Task: estimate the r2SCAN meta-GGA result for Bi4SeS3Te2 (#6) (remark: doubtful: it includes the strain energy of another functional's geometry).
Answer: formation energy referenced to the R-3m phases of Bi2Se2Te and Bi2S2Te 0.437 meV per atom